We ran LDA on CoCuAl6 (#187) and found that its cell volume per atom is 14.0 Å3/atom.